Simulation summary

We ran r2SCAN+rVV10 on tin-doped HfO2, monoclinic P21/c polymorph, 37.5% cation-site doping (stress-free, one quasi-random Hf20Sn12O64 cell) (remark: the monoclinic phase is strongly distorted) and found that its mean Born effective charge of Sn is 4.39 e, its mean Born effective charge of Hf is 5.18 e and its mean Born effective charge of O is -2.44 e.